SCAN predicts that Cu3Au-type PtNi<sub>3</sub> (+1% equibiaxial strain in (110)) has a magnetic moment of 0.7 μB/atom. Measurements on unstrained PtNi3 (Cu3Au type, Pm-3m) find a saturation moment per atom of 0.415 μB (0 K, ordered state).

PET-OMAD-S (machine-learned potential) gives MgAg<sub>2</sub>GeTe<sub>4</sub> in I-42m, no. 121 (remark: without LO-TO splitting) an ω<sub>max</sub>(Γ) of 247 cm⁻¹.

PBEsol predicts that BaAgAuTe<sub>2</sub> in Cmme, no. 67 has a volume of 29 Å3/atom.

PBEsol gives Ag<sub>2</sub>CaCl<sub>4</sub> in C2/m, no. 12 a lowest ω<sub>opt</sub>(Γ) (< 0 if imaginary) of 32.94 cm⁻¹, an average high-frequency dielectric constant of 3.642 and an orientationally averaged refractive index in the long-wavelength limit of 1.909.